[rev-vdW-DF2] Si3H8/Cu(111), clean surface, adsorbed as the whole molecule, 1.14 per square nanometre (remark: partly dissociated, with a bond stretched by over 18%): shortest bond from adsorbate Si to surface Cu = 2.30 Å